First-principles data

Task: estimate the r²SCAN on HSE06 geometries result for a hafnium–oxygen divacancy (V_Hf–V_O) in hafnon (hafnium(IV) silicate) (charge -3, spin 1/2, about Cs symmetry, nucleus: Hf with 7 O at 1.97 to 2.28 Å, 3.11 Å from the atom with the most spin) (remark: the isotropic part lacks core polarization).
Answer: isotropic component of the ¹⁷⁷Hf hyperfine tensor 2.72 MHz and b(¹⁷⁷Hf) in A∥ = a + 2b 2.41 MHz

Task: estimate the DD-PBE0 on HSE06 geometries result for the Ti interstitial in monoclinic hafnium(IV) oxide in P21/c, monoclinic (charge +1, spin 1/2, about Ci symmetry, nucleus: Hf with 7 O at 2.03 to 2.24 Å, 3.3 Å from the atom with the most spin, mean of 2 alike) (remark: hardly checked against measurements for such a metal; the isotropic part lacks core polarization).
Answer: isotropic component of the ¹⁷⁷Hf hyperfine tensor 2.48 MHz and b(¹⁷⁷Hf) in A∥ = a + 2b 0.17 MHz

Q: What does DD-PBE0 on HSE06 geometries give for Fe on Hf's site in HfZrO4 in Pc (polar orthorhombic phase, Hf and Zr in alternate (001) planes, charge 0, spin 3, about C1 symmetry, nucleus: Hf with 7 O at 2.02 to 2.31 Å, 4.0 Å from the atom with the most spin) (remark: hardly checked against measurements for such a metal; a lower, rearranged state exists; the isotropic part lacks core polarization)?
A: The isotropic component of the ¹⁷⁷Hf hyperfine tensor is -1.90 MHz and the b(¹⁷⁷Hf) in A∥ = a + 2b is 0.04 MHz.

Task: estimate the PBEsol on HSE06 geometries result for a Hf–vacancy defect pair (Hf_In–V_In) in indium gallium zinc oxide in P2/m, monoclinic (Ga and Zn ordered in rows, charge -1, spin 1/2, on the In site with 6 O at a mean 2.19 Å and the In site with 6 O at a mean 2.19 Å, about C1 symmetry, nucleus: Hf with 6 O at 1.96 to 2.25 Å, part of the defect, 5.24 Å from the atom with the most spin) (remark: the isotropic part lacks core polarization).
Answer: isotropic component of the ¹⁷⁷Hf hyperfine tensor -0.40 MHz and b(¹⁷⁷Hf) in A∥ = a + 2b 0.03 MHz